According to rVV10, V2MgF6 (space group C2/m) (remark: not the ground state) has a lowest optical phonon at the zone centre (negative if imaginary) of 80.78 cm⁻¹.
At the HSE06+D3(BJ) level, SnInTe3 (space group P-31m) shows a calculated smallest direct gap of 0.880 eV, a shear modulus (Hill average) of 14.36 GPa, a Young's modulus (Hill average) of 37.62 GPa, an elastic constant C11 of 78.14 GPa, an elastic constant C12 of 28.09 GPa and an elastic constant C13 of 15.71 GPa.
According to DFT-PBEsol, NiCoGe2 (space group Pmc2_1) has a resistivity at 300 K of 49.6 μΩ cm.
According to DFT-HSE06, Cu3K2RbCl6 (space group C2/m) has a calculated band gap of 4.76 eV.